Calculated properties

Crystal  Symmetry  System  Functional  Result
MoPAs  Cmc2_1  -  r2SCAN  density of states N(E) averaged over approximately E_F ± 0.2 eV 0.162 states/eV per atom
In3B2PAs4(010) surface  Imm2  7.6-Å-thick slab  r2SCAN  density of states N(E) averaged over approximately E_F ± 0.2 eV 0.132 states/eV per atom
PdCu2  I4/mmm  -  TM  density of states N(E) averaged over approximately E_F ± 0.2 eV 0.285 states/eV per atom; Fermi-surface average of v_F 8.333 10⁵ m/s
Sn2CuSr(001) surface  Cmcm  9.0-Å-thick slab  r2SCAN  density of states N(E) averaged over approximately E_F ± 0.2 eV 0.462 states/eV per atom